Calculations on a Si dangling bond (backed by three O) with added F near the interface of SiO2 on Si(001) (model 4) (in the amorphous SiO2, 3.8 Å away from interface 1) with DFT-HSE06 (remark: one site in one model; the site was built around H, so may be tight; a lower structure may be missing; not checked against measurements) yield a binding energy (positive if bound) relative to interstitial F 6.4 Å into the amorphous SiO2 (Fermi level at the VBM of Si) of 3.59 eV, a binding energy (positive if bound) relative to interstitial F 6.4 Å into the amorphous SiO2 (Fermi level at mid-gap of Si) of 3.59 eV and a binding energy (positive if bound) relative to interstitial F 6.4 Å into the amorphous SiO2 (Fermi level at the CBM of Si) of 3.59 eV.